Calculated properties

Sn at the coincidence interface of Cu(111) with bcc Ta(110), minimum-energy site, one solute / 0.78 nm², 14:10 surface supercell match, θ = 10.2°, Ta strains 3.1% and -2.7% by r2SCAN (remark: an idealized interface, with no sites tried inside the Ta) → distance from the Sn solute to the nearest Cu atom 2.58 Å, distance from the Sn solute to the nearest Ta atom 2.78 Å, q_Bader of the Sn solute -0.02 e, Voronoi cell volume of the Sn solute 14.5 Å³
Sn at the coincidence-type interphase boundary between (111)-oriented Cu and (0001)-oriented, Ta-terminated trigonal Ta2N, lowest-energy site, one solute atom per 0.72 nm², 13:9 surface unit cell match, twist angle 13.9°, Ta2N strain -1.2% and -1.2% by r2SCAN (remark: an idealized interface, with no sites tried inside the Ta2N) → distance from the Sn solute to the nearest Cu atom 2.61 Å, q_Bader of the Sn solute 0.32 e, Voronoi cell volume of the Sn solute 13.0 Å³
Sn at the coincidence interface of Cu(111) with Ti(0001), most stable site, one solute atom per 0.66 nm², matched at 4:3 surface cells, rotated by 30°, Ti strained by -0.6% and -0.6% by r2SCAN (remark: an idealized interface, with no sites tried inside the Ti) → distance from the Sn solute to the nearest Cu atom 2.52 Å, distance from the Sn solute to the nearest Ti atom 2.72 Å, on-site moment of the Sn solute by Hirshfeld population analysis 0.00 Bohr magnetons, Voronoi cell volume of the Sn solute 14.0 Å³